Relaxed structures from a DFT study of RhCl(CO)2 adsorbed on Si-terminated MnP-type RhSi(011) (axes b < a < c) precovered with 3.8 N(CH3)2 per nm²

They can include metastable forms and reference structures, such as a clean host or a free molecule. Learned potentials proposed many of the starting structures, and made any amorphous part.

A slab (C14ClH36N6O2Rh49Si48), relaxed in rev-vdW-DF2 with the first 48 atoms held:
156
Lattice="13.2151 0 0 -5.5688 11.9845 0 0 0 25" pbc="T T F"
Si 12.645 1.027 6
Si 5.431 1.414 6
Si 7.949 4.023 6
Si 0.735 4.41 6
Si 3.253 7.019 6
Si 9.255 7.406 6
Si -1.443 10.016 6
Si 4.559 10.403 6
Rh 10.353 0.718 6.726
Rh 1.421 2.201 6.726
Rh 5.657 3.714 6.726
Rh 9.94 5.197 6.726
Rh 0.961 6.71 6.726
Rh 5.244 8.194 6.726
Rh -3.735 9.707 6.726
Rh 0.548 11.19 6.726
Rh 3.475 0.243 6.992
Rh 7.711 1.756 6.992
Rh -1.221 3.239 6.992
Rh 3.015 4.752 6.992
Rh 7.298 6.235 6.992
Rh -1.681 7.748 6.992
Rh 2.602 9.231 6.992
Rh 6.838 10.744 6.992
Si 3.701 2.543 7.718
Si 9.702 2.93 7.718
Si -0.995 5.539 7.718
Si 5.006 5.926 7.718
Si 7.524 8.535 7.718
Si 0.31 8.922 7.718
Si 2.828 11.531 7.718
Si -4.386 11.918 7.718
Si 0.161 2.173 8.795
Si 6.162 2.559 8.795
Si 8.68 5.169 8.795
Si 1.466 5.556 8.795
Si 3.984 8.165 8.795
Si -3.23 8.552 8.795
Si -0.712 11.161 8.795
Si 5.289 11.548 8.795
Rh 6.848 0.35 9.521
Rh 11.084 1.863 9.521
Rh 2.152 3.346 9.521
Rh 6.388 4.859 9.521
Rh -2.544 6.343 9.521
Rh 1.692 7.856 9.521
Rh 5.975 9.339 9.521
Rh -3.004 10.852 9.521
Rh 4.237 1.389 9.711
Rh 8.444 2.959 9.732
Rh -0.462 4.398 9.71
Rh 3.749 5.933 9.719
Rh -0.954 8.907 9.717
Rh 3.364 10.38 9.715
Rh 7.563 11.921 9.703
Rh 8.031 7.368 9.819
Si 1.948 1.093 10.447
Si 9.107 0.725 10.461
Si 4.43 3.722 10.455
Si 10.465 4.076 10.482
Si -0.264 6.71 10.484
Si 8.247 9.7 10.456
Si 1.073 10.064 10.466
Si 5.762 7.02 10.576
Si 9.4 6.425 11.581
Si -2.382 9.761 11.638
Si 5.665 0.406 11.717
Si 11.616 0.797 11.697
Si 0.958 3.401 11.691
Si 6.907 3.855 11.738
Si 2.296 6.802 11.721
Si 4.758 9.374 11.694
Rh 3.301 0.151 12.191
Rh 7.71 1.584 12.184
Rh -1.395 3.141 12.174
Rh 3 4.553 12.177
Rh -1.679 7.563 12.194
Rh 2.433 9.139 12.193
Rh 6.819 10.56 12.152
Rh 0.659 1.145 12.383
Rh 4.982 2.586 12.393
Rh 9.179 4.122 12.444
Rh 0.34 5.583 12.422
Rh -0.166 10.126 12.424
Rh 4.111 11.57 12.401
Rh 4.548 7.119 12.539
Rh 8.81 8.645 12.616
Rh 7.136 6.094 12.729
Si -4.188 10.985 12.949
Si 9.896 1.919 13.272
Si 2.719 2.302 13.262
Si -1.799 5.15 13.346
Si 0.497 7.924 13.282
Si 1.852 11.295 13.284
Si 5.047 4.842 13.44
Si 6.448 8.458 13.412
Rh 9.572 6.467 13.935
C -3.492 8.358 14.51
C 7.804 5.854 14.644
H 5.991 2.563 14.716
H 1.527 4.217 14.903
H 12.014 1.004 14.965
N 10.076 1.824 14.999
N 2.3 2.268 14.955
H 2.104 6.307 14.975
N 0.687 7.842 15.008
N 1.746 11.393 15.017
H 5.409 0.28 15.09
N 4.983 4.371 15.115
N 6.19 8.926 15.069
H 4.414 7.829 15.232
H 7.741 10.349 15.232
H 3.674 10.574 15.174
H 2.952 0.286 15.273
H 8.185 2.677 15.281
H -0.671 9.416 15.33
O -3.17 9.043 15.416
C 1.506 3.328 15.549
C 5.538 3.113 15.56
Cl -1.841 5.234 15.566
C 11.285 1.415 15.681
H 0.45 3.023 15.668
O 7.45 5.592 15.74
C 1.496 6.867 15.698
C 2.377 1.074 15.78
C 2.831 10.867 15.821
C 0.645 11.952 15.772
C 9.082 2.432 15.864
H 3.929 6.009 15.896
C 5.177 8.286 15.882
C -0.157 8.622 15.89
C 7.047 9.784 15.867
H 1.371 0.671 16.011
H 4.749 2.476 16
H 11.75 2.267 16.212
C 4.458 5.118 16.234
H 6.319 3.282 16.326
H 9.459 3.366 16.32
H 0.871 6.149 16.263
H 11.059 0.634 16.433
H 6.543 0.842 16.361
H 2.17 7.368 16.421
H -0.928 7.988 16.366
H 2.51 9.975 16.392
H 6.431 10.509 16.428
H 1.893 3.605 16.546
H 5.615 7.51 16.535
H 4.677 9.028 16.529
H 0.224 11.219 16.482
H 3.197 11.618 16.545
H 7.641 9.201 16.596
H 2.872 1.301 16.744
H 8.796 1.744 16.682
H 0.449 9.081 16.692
H 3.746 4.494 16.803
H 5.265 5.418 16.928

A slab (C14ClH36N6O2Rh49Si48), relaxed in rev-vdW-DF2 with the first 48 atoms held:
156
Lattice="13.2151 0 0 -5.5688 11.9845 0 0 0 25" pbc="T T F"
Si 12.645 1.027 6
Si 5.431 1.414 6
Si 7.949 4.023 6
Si 0.735 4.41 6
Si 3.253 7.019 6
Si 9.255 7.406 6
Si -1.443 10.016 6
Si 4.559 10.403 6
Rh 10.353 0.718 6.726
Rh 1.421 2.201 6.726
Rh 5.657 3.714 6.726
Rh 9.94 5.197 6.726
Rh 0.961 6.71 6.726
Rh 5.244 8.194 6.726
Rh -3.735 9.707 6.726
Rh 0.548 11.19 6.726
Rh 3.475 0.243 6.992
Rh 7.711 1.756 6.992
Rh -1.221 3.239 6.992
Rh 3.015 4.752 6.992
Rh 7.298 6.235 6.992
Rh -1.681 7.748 6.992
Rh 2.602 9.231 6.992
Rh 6.838 10.744 6.992
Si 3.701 2.543 7.718
Si 9.702 2.93 7.718
Si -0.995 5.539 7.718
Si 5.006 5.926 7.718
Si 7.524 8.535 7.718
Si 0.31 8.922 7.718
Si 2.828 11.531 7.718
Si -4.386 11.918 7.718
Si 0.161 2.173 8.795
Si 6.162 2.559 8.795
Si 8.68 5.169 8.795
Si 1.466 5.556 8.795
Si 3.984 8.165 8.795
Si -3.23 8.552 8.795
Si -0.712 11.161 8.795
Si 5.289 11.548 8.795
Rh 6.848 0.35 9.521
Rh 11.084 1.863 9.521
Rh 2.152 3.346 9.521
Rh 6.388 4.859 9.521
Rh -2.544 6.343 9.521
Rh 1.692 7.856 9.521
Rh 5.975 9.339 9.521
Rh -3.004 10.852 9.521
Rh 4.237 1.389 9.711
Rh 8.443 2.958 9.733
Rh -0.463 4.398 9.71
Rh 3.748 5.932 9.718
Rh -0.955 8.906 9.716
Rh 3.364 10.381 9.714
Rh 7.562 11.921 9.703
Rh 8.031 7.368 9.82
Si 1.948 1.093 10.447
Si 9.106 0.726 10.462
Si 4.43 3.722 10.455
Si 10.465 4.076 10.482
Si -0.263 6.709 10.485
Si 8.246 9.7 10.455
Si 1.072 10.064 10.464
Si 5.761 7.02 10.575
Si 9.4 6.425 11.581
Si -2.383 9.759 11.638
Si 5.666 0.406 11.719
Si 11.616 0.796 11.694
Si 0.958 3.401 11.691
Si 6.907 3.853 11.738
Si 2.295 6.8 11.722
Si 4.757 9.372 11.695
Rh 3.3 0.15 12.191
Rh 7.712 1.582 12.188
Rh -1.395 3.141 12.173
Rh 3.001 4.551 12.176
Rh -1.678 7.561 12.192
Rh 2.432 9.136 12.189
Rh 6.818 10.559 12.151
Rh 0.659 1.144 12.382
Rh 4.982 2.585 12.393
Rh 9.18 4.122 12.445
Rh 0.34 5.582 12.424
Rh -0.167 10.125 12.422
Rh 4.112 11.568 12.401
Rh 4.547 7.116 12.537
Rh 8.807 8.642 12.615
Rh 7.134 6.089 12.73
Si -4.189 10.983 12.946
Si 9.902 1.92 13.27
Si 2.719 2.301 13.262
Si -1.801 5.151 13.345
Si 0.495 7.926 13.282
Si 1.855 11.29 13.284
Si 5.042 4.84 13.447
Si 6.446 8.458 13.411
Rh 9.57 6.468 13.937
C -3.531 8.358 14.525
C 7.808 5.831 14.64
H 6 2.561 14.698
H 12.081 1.117 14.948
H 1.598 4.25 14.913
N 10.095 1.811 14.996
N 2.305 2.276 14.957
H 2.122 6.348 14.98
N 0.671 7.85 15.009
N 1.757 11.36 15.02
H 5.432 0.27 15.113
N 4.977 4.357 15.121
N 6.186 8.909 15.07
H 4.492 7.697 15.241
H 7.654 10.419 15.213
H 3.646 10.452 15.151
H 2.924 0.285 15.28
H 8.146 2.509 15.304
H -0.72 9.397 15.323
O -3.235 9.043 15.44
C 5.547 3.099 15.55
C 1.531 3.354 15.546
H 0.464 3.085 15.636
Cl -1.856 5.234 15.567
C 11.336 1.489 15.668
O 7.46 5.55 15.734
C 1.498 6.892 15.703
C 2.36 1.083 15.784
C 2.833 10.796 15.81
C 0.671 11.932 15.786
C 9.074 2.357 15.871
H 3.887 5.957 15.943
C 5.218 8.212 15.89
C -0.202 8.605 15.883
C 6.985 9.832 15.855
H 1.347 0.697 16.013
H 4.767 2.452 15.988
H 11.751 2.374 16.184
H 6.331 3.269 16.312
H 9.381 3.331 16.295
C 4.457 5.082 16.257
H 0.887 6.159 16.263
H -0.969 7.955 16.342
H 11.166 0.705 16.431
H 6.583 0.819 16.373
H 2.158 7.406 16.429
H 2.481 9.93 16.403
H 6.323 10.537 16.39
H 5.705 7.472 16.549
H 4.664 8.923 16.528
H 0.25 11.202 16.498
H 3.253 11.54 16.513
H 1.904 3.604 16.555
H 7.599 9.3 16.606
H 2.856 1.304 16.748
H 8.868 1.669 16.712
H 0.382 9.068 16.7
H 3.782 4.428 16.838
H 5.27 5.403 16.934

A slab (C14ClH36N6O2Rh49Si48), relaxed in rev-vdW-DF2 with the first 48 atoms held:
156
Lattice="13.2151 0 0 -5.5688 11.9845 0 0 0 25" pbc="T T F"
Si 12.645 1.027 6
Si 5.431 1.414 6
Si 7.949 4.023 6
Si 0.735 4.41 6
Si 3.253 7.019 6
Si 9.255 7.406 6
Si -1.443 10.016 6
Si 4.559 10.403 6
Rh 10.353 0.718 6.726
Rh 1.421 2.201 6.726
Rh 5.657 3.714 6.726
Rh 9.94 5.197 6.726
Rh 0.961 6.71 6.726
Rh 5.244 8.194 6.726
Rh -3.735 9.707 6.726
Rh 0.548 11.19 6.726
Rh 3.475 0.243 6.992
Rh 7.711 1.756 6.992
Rh -1.221 3.239 6.992
Rh 3.015 4.752 6.992
Rh 7.298 6.235 6.992
Rh -1.681 7.748 6.992
Rh 2.602 9.231 6.992
Rh 6.838 10.744 6.992
Si 3.701 2.543 7.718
Si 9.702 2.93 7.718
Si -0.995 5.539 7.718
Si 5.006 5.926 7.718
Si 7.524 8.535 7.718
Si 0.31 8.922 7.718
Si 2.828 11.531 7.718
Si -4.386 11.918 7.718
Si 0.161 2.173 8.795
Si 6.162 2.559 8.795
Si 8.68 5.169 8.795
Si 1.466 5.556 8.795
Si 3.984 8.165 8.795
Si -3.23 8.552 8.795
Si -0.712 11.161 8.795
Si 5.289 11.548 8.795
Rh 6.848 0.35 9.521
Rh 11.084 1.863 9.521
Rh 2.152 3.346 9.521
Rh 6.388 4.859 9.521
Rh -2.544 6.343 9.521
Rh 1.692 7.856 9.521
Rh 5.975 9.339 9.521
Rh -3.004 10.852 9.521
Rh 4.236 1.39 9.713
Rh 8.444 2.958 9.743
Rh -0.462 4.398 9.708
Rh 3.749 5.933 9.722
Rh -0.953 8.91 9.714
Rh 3.363 10.383 9.719
Rh 7.563 11.922 9.709
Rh 8.031 7.368 9.816
Si 9.107 0.721 10.482
Si 1.946 1.093 10.452
Si 4.427 3.722 10.458
Si 10.469 4.075 10.48
Si -0.262 6.713 10.479
Si 8.249 9.7 10.464
Si 1.079 10.06 10.47
Si 5.764 7.025 10.561
Si 9.414 6.437 11.572
Si -2.389 9.767 11.636
Si 5.659 0.416 11.693
Si 11.606 0.793 11.706
Si 0.962 3.4 11.682
Si 6.915 3.856 11.732
Si 2.302 6.814 11.714
Si 4.755 9.395 11.7
Rh 3.298 0.157 12.194
Rh 7.709 1.596 12.201
Rh -1.391 3.142 12.169
Rh 3.005 4.558 12.178
Rh -1.663 7.573 12.193
Rh 2.436 9.15 12.221
Rh 6.815 10.559 12.16
Rh 0.655 1.145 12.39
Rh 4.983 2.598 12.404
Rh 9.188 4.128 12.446
Rh 0.35 5.581 12.411
Rh -0.167 10.126 12.416
Rh 4.091 11.581 12.445
Rh 4.557 7.126 12.522
Rh 8.812 8.649 12.63
Rh 7.155 6.09 12.72
Si -4.191 10.99 12.972
Si 9.907 1.934 13.286
Si 2.715 2.301 13.258
Si -1.776 5.149 13.342
Si 0.515 7.92 13.28
Si 1.799 11.323 13.306
Si 5.073 4.85 13.414
Si 6.455 8.423 13.415
Rh 9.607 6.469 13.92
C -3.387 8.354 14.472
C 7.885 5.706 14.581
H 5.002 0.194 14.726
H 12.091 1.105 14.914
N 2.266 2.288 14.943
H 5.46 2.55 14.933
H 1.645 4.287 14.862
H 2.326 6.396 14.904
N 10.119 1.841 15.013
N 0.774 7.808 14.997
H 4.089 8.646 14.969
N 1.441 11.6 14.998
N 4.965 4.573 15.124
N 6.178 8.957 15.053
H 2.682 0.244 15.266
H 8.013 9.971 15.322
H 8.161 2.494 15.408
O -3.011 9.035 15.361
H -0.709 9.233 15.399
C 0.133 11.929 15.537
C 11.38 1.511 15.65
C 1.715 3.464 15.587
Cl -1.778 5.24 15.557
H 4.58 6.57 15.556
C 1.695 6.904 15.646
H 3.441 11.516 15.609
C 5.286 3.299 15.723
O 7.618 5.301 15.659
C 4.868 8.981 15.673
C 2.302 1.122 15.808
C 9.138 2.432 15.91
C -0.076 8.513 15.93
C 7.184 9.563 15.91
H 0.7 3.26 15.975
H 4.635 10.011 15.98
C 2.435 11.335 16.016
H 11.836 2.4 16.124
C 4.758 5.63 16.086
H -0.304 11.101 16.12
H 5.788 0.809 16.217
H 1.291 0.884 16.193
H 9.432 3.449 16.223
H 1.151 6.139 16.234
H 6.205 3.372 16.335
H 2.347 7.46 16.346
H 11.221 0.75 16.44
H 4.467 2.939 16.372
H 2.344 3.795 16.436
H 2.384 10.293 16.388
H -0.742 7.814 16.469
H 6.734 10.398 16.477
H 4.833 8.352 16.583
H 7.601 8.84 16.635
H 2.959 1.297 16.682
H 3.876 5.419 16.719
H 5.633 5.759 16.748
H 0.533 9.051 16.681
H 9.032 1.815 16.819
H 7.851 0.02 16.879

A slab (C14ClH36N6O2Rh49Si48), relaxed in rev-vdW-DF2 with the first 48 atoms held:
156
Lattice="13.2151 0 0 -5.5688 11.9845 0 0 0 25" pbc="T T F"
Si 12.645 1.027 6
Si 5.431 1.414 6
Si 7.949 4.023 6
Si 0.735 4.41 6
Si 3.253 7.019 6
Si 9.255 7.406 6
Si -1.443 10.016 6
Si 4.559 10.403 6
Rh 10.353 0.718 6.726
Rh 1.421 2.201 6.726
Rh 5.657 3.714 6.726
Rh 9.94 5.197 6.726
Rh 0.961 6.71 6.726
Rh 5.244 8.194 6.726
Rh -3.735 9.707 6.726
Rh 0.548 11.19 6.726
Rh 3.475 0.243 6.992
Rh 7.711 1.756 6.992
Rh -1.221 3.239 6.992
Rh 3.015 4.752 6.992
Rh 7.298 6.235 6.992
Rh -1.681 7.748 6.992
Rh 2.602 9.231 6.992
Rh 6.838 10.744 6.992
Si 3.701 2.543 7.718
Si 9.702 2.93 7.718
Si -0.995 5.539 7.718
Si 5.006 5.926 7.718
Si 7.524 8.535 7.718
Si 0.31 8.922 7.718
Si 2.828 11.531 7.718
Si -4.386 11.918 7.718
Si 0.161 2.173 8.795
Si 6.162 2.559 8.795
Si 8.68 5.169 8.795
Si 1.466 5.556 8.795
Si 3.984 8.165 8.795
Si -3.23 8.552 8.795
Si -0.712 11.161 8.795
Si 5.289 11.548 8.795
Rh 6.848 0.35 9.521
Rh 11.084 1.863 9.521
Rh 2.152 3.346 9.521
Rh 6.388 4.859 9.521
Rh -2.544 6.343 9.521
Rh 1.692 7.856 9.521
Rh 5.975 9.339 9.521
Rh -3.004 10.852 9.521
Rh 4.249 1.41 9.725
Rh 8.434 2.932 9.712
Rh -0.458 4.394 9.72
Rh 3.737 5.925 9.745
Rh 8.062 7.387 9.71
Rh -0.956 8.924 9.714
Rh 3.364 10.38 9.708
Rh 7.561 11.923 9.72
Si 1.951 1.071 10.446
Si 9.118 0.712 10.461
Si 4.418 3.715 10.492
Si 10.472 4.072 10.466
Si -0.271 6.711 10.48
Si 5.773 7.071 10.457
Si 8.239 9.706 10.469
Si 1.08 10.059 10.464
Si 5.655 0.416 11.717
Si 11.628 0.814 11.74
Si 0.927 3.426 11.688
Si 6.954 3.792 11.69
Si 9.484 6.401 11.699
Si 2.244 6.786 11.71
Si 4.783 9.407 11.716
Si -2.441 9.773 11.714
Rh 3.316 0.133 12.174
Rh 7.704 1.564 12.171
Rh -1.403 3.158 12.216
Rh 7.138 6.161 12.181
Rh -1.683 7.558 12.195
Rh 2.437 9.132 12.193
Rh 6.837 10.566 12.198
Rh 3.012 4.559 12.258
Rh 0.691 1.123 12.41
Rh 9.192 4.124 12.391
Rh 0.284 5.59 12.444
Rh 4.526 7.133 12.414
Rh 8.813 8.587 12.425
Rh -0.172 10.122 12.41
Rh 4.116 11.584 12.419
Rh 4.997 2.616 12.487
Si 2.666 2.215 13.144
Si 5.274 4.969 13.225
Si 9.869 1.953 13.276
Si -1.998 5.31 13.291
Si 0.504 7.936 13.268
Si 6.549 8.294 13.293
Si -4.187 10.912 13.265
Si 1.852 11.254 13.284
H 9.467 7.061 14.654
Rh 3.585 3.508 14.79
H 4.242 8.794 14.849
H 2.728 7.173 14.928
H -2.081 9.961 14.915
H -0.366 11.977 14.926
N 9.852 1.946 15.016
N -2.453 5.443 14.972
N 0.694 7.682 14.984
N 6.316 8.564 15.001
N -3.95 10.908 14.99
N 1.666 11.451 15.004
H 11.895 1.574 15.297
H 7.745 2.035 15.321
Cl 5.699 5.031 15.401
H -1.352 7.888 15.355
H 3.695 11.067 15.361
H 7.382 11.727 15.39
H 8.573 3.593 15.475
C 2.047 4.3 15.514
C 9.756 6.362 15.453
H 8.35 8.637 15.502
H -1.245 3.844 15.591
C 1.984 7.581 15.627
C 5.006 8.588 15.611
C 8.675 2.512 15.676
C -2.773 10.393 15.653
C 0.429 11.796 15.664
C 10.937 1.419 15.819
H 8.845 5.827 15.782
C -4.832 11.686 15.839
C -0.404 7.884 15.905
C 2.766 11.25 15.918
H 10.839 0.336 16.023
H 1.1 0.738 15.988
C -1.912 4.6 16.017
C 7.378 8.472 15.979
H 2.341 8.562 15.984
O 1.073 4.582 16.068
H 4.765 7.627 16.105
C 3.823 2.244 16.177
H -2.243 11.187 16.203
H 6.128 0.725 16.272
H -3.086 6.949 16.315
H 0.099 10.991 16.349
H -0.309 8.846 16.448
H 4.968 9.383 16.379
H -3.041 9.604 16.386
H 1.92 6.911 16.5
H 7.377 7.484 16.48
H 8.479 0.145 16.569
H 10.49 4.101 16.57
H 2.579 10.384 16.583
H -1.336 5.196 16.746
H -0.427 7.078 16.659
H 11 1.937 16.789
H 8.748 2.373 16.766
H 7.238 9.24 16.76
H -4.917 11.216 16.834
O 3.755 1.545 17.097

A slab (C14ClH36N6O2Rh49Si48), relaxed in rev-vdW-DF2 with the first 48 atoms held:
156
Lattice="13.2151 0 0 -5.5688 11.9845 0 0 0 25" pbc="T T F"
Si 12.645 1.027 6
Si 5.431 1.414 6
Si 7.949 4.023 6
Si 0.735 4.41 6
Si 3.253 7.019 6
Si 9.255 7.406 6
Si -1.443 10.016 6
Si 4.559 10.403 6
Rh 10.353 0.718 6.726
Rh 1.421 2.201 6.726
Rh 5.657 3.714 6.726
Rh 9.94 5.197 6.726
Rh 0.961 6.71 6.726
Rh 5.244 8.194 6.726
Rh -3.735 9.707 6.726
Rh 0.548 11.19 6.726
Rh 3.475 0.243 6.992
Rh 7.711 1.756 6.992
Rh -1.221 3.239 6.992
Rh 3.015 4.752 6.992
Rh 7.298 6.235 6.992
Rh -1.681 7.748 6.992
Rh 2.602 9.231 6.992
Rh 6.838 10.744 6.992
Si 3.701 2.543 7.718
Si 9.702 2.93 7.718
Si -0.995 5.539 7.718
Si 5.006 5.926 7.718
Si 7.524 8.535 7.718
Si 0.31 8.922 7.718
Si 2.828 11.531 7.718
Si -4.386 11.918 7.718
Si 0.161 2.173 8.795
Si 6.162 2.559 8.795
Si 8.68 5.169 8.795
Si 1.466 5.556 8.795
Si 3.984 8.165 8.795
Si -3.23 8.552 8.795
Si -0.712 11.161 8.795
Si 5.289 11.548 8.795
Rh 6.848 0.35 9.521
Rh 11.084 1.863 9.521
Rh 2.152 3.346 9.521
Rh 6.388 4.859 9.521
Rh -2.544 6.343 9.521
Rh 1.692 7.856 9.521
Rh 5.975 9.339 9.521
Rh -3.004 10.852 9.521
Rh 4.242 1.397 9.703
Rh 8.435 2.935 9.709
Rh -0.456 4.395 9.709
Rh 3.739 5.925 9.714
Rh 8.065 7.393 9.724
Rh 3.364 10.377 9.712
Rh 7.559 11.912 9.722
Rh -0.961 8.909 9.785
Si 1.956 1.073 10.446
Si 10.457 4.077 10.441
Si 9.108 0.719 10.452
Si 4.421 3.707 10.475
Si -0.281 6.706 10.476
Si 5.773 7.07 10.469
Si 8.245 9.704 10.513
Si 1.082 10.071 10.492
Si 5.661 0.408 11.722
Si 11.648 0.761 11.706
Si 0.955 3.413 11.689
Si 6.926 3.799 11.722
Si 9.453 6.41 11.668
Si 2.269 6.789 11.677
Si 4.806 9.397 11.715
Si -2.435 9.827 11.703
Rh -1.385 3.106 12.128
Rh 3.323 0.178 12.174
Rh 7.7 1.574 12.172
Rh 3.003 4.566 12.181
Rh 7.124 6.146 12.201
Rh 2.459 9.167 12.225
Rh 6.855 10.55 12.259
Rh 0.699 1.131 12.381
Rh 4.974 2.598 12.444
Rh 9.21 4.105 12.42
Rh 0.268 5.603 12.431
Rh 4.507 7.114 12.404
Rh -1.762 7.617 12.421
Rh 4.119 11.593 12.404
Rh 8.812 8.611 12.478
Rh -0.154 10.113 12.459
Si -2.015 5.094 13.223
Si 0.625 7.919 13.213
Si 9.868 1.901 13.278
Si 2.682 2.293 13.293
Si 5.196 4.933 13.276
Si 6.525 8.282 13.309
Si -4.136 10.994 13.31
Si 1.862 11.337 13.301
C -2.543 7.58 14.304
H 0.215 2.598 14.707
H 6.596 1.585 14.77
O -3.527 7.988 14.846
H -1.726 11.518 14.79
Rh -1.096 6.406 14.861
H 4.613 9.729 14.86
H 5.35 11.835 14.861
N 10.203 1.816 14.98
N 2.308 2.508 14.984
N 5.285 4.878 15.015
N 6.173 8.329 15.023
N -3.749 10.958 15.006
N 1.68 11.59 15.016
H 7.091 3.822 15.086
H 9.713 3.828 15.355
H 3.22 5.15 15.449
Cl 1.123 7.494 15.371
C 0.959 2.572 15.518
H 4.192 6.624 15.549
H 7.541 6.796 15.465
C -2.386 10.998 15.504
C 10.708 0.62 15.619
C 6.814 0.867 15.575
H 4.318 2.401 15.561
C 5.173 9.182 15.632
H 2.363 9.69 15.579
H 7.517 10.442 15.563
C 4.208 5.54 15.749
H -1.982 9.978 15.667
C 6.341 4.239 15.775
C 10.067 2.933 15.889
C 3.32 2.438 16.016
C 6.896 7.518 15.983
C -4.719 10.62 16.025
C 1.918 10.582 16.028
H 0.828 3.485 16.135
H 5.898 0.726 16.183
H 11.649 0.837 16.161
H 7.591 1.305 16.231
H 0.745 1.694 16.158
H 4.453 8.581 16.219
H 9.985 0.209 16.35
H 5.626 9.914 16.329
H 11.034 3.166 16.37
H 5.954 3.416 16.404
H 6.86 4.944 16.446
C -1.79 5.855 16.506
H 0.983 10.286 16.541
H -2.349 11.526 16.473
H 3.187 1.535 16.64
H 6.189 6.976 16.633
H 7.535 8.137 16.638
H -4.415 9.712 16.574
H 9.339 2.71 16.695
H 3.265 3.309 16.691
H 4.335 5.387 16.831
H 2.614 10.968 16.798
H -4.818 11.441 16.762
O -2.295 5.604 17.518

A slab (C14ClH36N6O2Rh49Si48), relaxed in rev-vdW-DF2 with the first 48 atoms held:
156
Lattice="13.2151 0 0 -5.5688 11.9845 0 0 0 25" pbc="T T F"
Si 12.645 1.027 6
Si 5.431 1.414 6
Si 7.949 4.023 6
Si 0.735 4.41 6
Si 3.253 7.019 6
Si 9.255 7.406 6
Si -1.443 10.016 6
Si 4.559 10.403 6
Rh 10.353 0.718 6.726
Rh 1.421 2.201 6.726
Rh 5.657 3.714 6.726
Rh 9.94 5.197 6.726
Rh 0.961 6.71 6.726
Rh 5.244 8.194 6.726
Rh -3.735 9.707 6.726
Rh 0.548 11.19 6.726
Rh 3.475 0.243 6.992
Rh 7.711 1.756 6.992
Rh -1.221 3.239 6.992
Rh 3.015 4.752 6.992
Rh 7.298 6.235 6.992
Rh -1.681 7.748 6.992
Rh 2.602 9.231 6.992
Rh 6.838 10.744 6.992
Si 3.701 2.543 7.718
Si 9.702 2.93 7.718
Si -0.995 5.539 7.718
Si 5.006 5.926 7.718
Si 7.524 8.535 7.718
Si 0.31 8.922 7.718
Si 2.828 11.531 7.718
Si -4.386 11.918 7.718
Si 0.161 2.173 8.795
Si 6.162 2.559 8.795
Si 8.68 5.169 8.795
Si 1.466 5.556 8.795
Si 3.984 8.165 8.795
Si -3.23 8.552 8.795
Si -0.712 11.161 8.795
Si 5.289 11.548 8.795
Rh 6.848 0.35 9.521
Rh 11.084 1.863 9.521
Rh 2.152 3.346 9.521
Rh 6.388 4.859 9.521
Rh -2.544 6.343 9.521
Rh 1.692 7.856 9.521
Rh 5.975 9.339 9.521
Rh -3.004 10.852 9.521
Rh 4.237 1.39 9.715
Rh 8.446 2.961 9.745
Rh -0.463 4.397 9.71
Rh 3.746 5.927 9.719
Rh -0.955 8.909 9.713
Rh 3.367 10.384 9.714
Rh 7.564 11.925 9.708
Rh 8.031 7.369 9.818
Si 9.103 0.726 10.476
Si 1.951 1.092 10.45
Si 4.43 3.715 10.464
Si 10.465 4.077 10.482
Si -0.254 6.708 10.479
Si 8.245 9.704 10.457
Si 1.075 10.069 10.46
Si 5.758 7.024 10.564
Si 9.415 6.442 11.578
Si -2.394 9.757 11.643
Si 5.664 0.409 11.726
Si 11.609 0.792 11.691
Si 0.951 3.396 11.675
Si 6.908 3.842 11.725
Si 2.3 6.797 11.723
Si 4.764 9.374 11.707
Rh 3.296 0.151 12.2
Rh 7.713 1.58 12.214
Rh -1.407 3.147 12.178
Rh 3.001 4.546 12.179
Rh -1.658 7.56 12.178
Rh 2.436 9.132 12.18
Rh 6.814 10.546 12.158
Rh 0.652 1.143 12.384
Rh 4.982 2.594 12.42
Rh 0.35 5.573 12.419
Rh -0.171 10.12 12.409
Rh 4.108 11.568 12.417
Rh 9.178 4.141 12.459
Rh 4.552 7.112 12.527
Rh 8.803 8.637 12.608
Rh 7.144 6.079 12.729
Si -4.198 10.982 12.967
Si 9.906 1.931 13.28
Si 2.706 2.297 13.255
Si -1.792 5.174 13.335
Si 0.507 7.928 13.279
Si 1.85 11.278 13.291
Si 5.054 4.845 13.433
Si 6.457 8.426 13.434
Rh 9.577 6.475 13.942
C 7.947 5.455 14.492
C -3.615 8.376 14.54
H 5.603 10.885 14.669
H 1.504 4.261 14.832
H 12.229 1.512 14.892
N 2.228 2.292 14.933
H 5.437 0.381 15.024
N 10.142 1.791 15
H 5.234 2.532 14.999
H 2.227 6.454 15.002
N 0.66 7.848 15.008
N 1.65 11.261 15.023
N 4.885 4.594 15.145
N 6.274 8.92 15.109
H 3.22 9.877 15.237
H 2.776 0.284 15.274
H -0.842 9.295 15.293
H 8.1 2.081 15.387
O 7.7 4.872 15.494
O -3.378 9.077 15.462
C 6.143 10.325 15.45
C 11.443 1.711 15.639
C 1.642 3.456 15.569
Cl -1.886 5.28 15.565
H 4.61 6.63 15.604
H 7.136 10.809 15.583
C 1.56 6.964 15.712
C 0.597 11.954 15.738
C 2.336 1.139 15.809
C 5.153 3.317 15.769
C 9.059 2.07 15.926
C -0.296 8.528 15.861
C 2.608 10.555 15.854
H 0.655 3.211 16.001
H 7.005 7.136 15.982
C 4.712 5.658 16.11
H 1.342 0.837 16.192
H 11.689 2.654 16.159
H 6.106 3.345 16.33
H 1.001 6.198 16.284
H -1.035 7.822 16.28
C 6.758 8.164 16.255
H 6.557 0.796 16.359
H 11.448 0.898 16.388
H 9.192 3.056 16.405
H 2.283 3.839 16.386
H 2.186 7.532 16.428
H 5.588 10.425 16.401
H 3.289 11.248 16.383
H 0.057 11.261 16.409
H 4.347 3.04 16.471
H 2.088 9.951 16.618
H 9.019 1.304 16.722
H 2.975 1.362 16.684
H 3.801 5.488 16.716
H 7.667 8.633 16.674
H 0.22 9.017 16.707
H 5.568 5.702 16.806
H 5.993 8.141 17.052
